First-principles data

An In atom (neighbours O at 2.04, 2.06, 2.13, 2.21 and 2.23 Å; nearest metal Ga at 3.13 Å) in underdense amorphous InGaZnO4 of density 4.75 g/cm³ (defect-free, melt-quenched sample 6) was studied in LAK ΔSCF on r2SCAN geometries (remark: not checked against measurements; a learned potential made the glass), where its In 3d XPS binding energy shift vs. the mean over In atoms in the defect-free film equals -0.45 eV.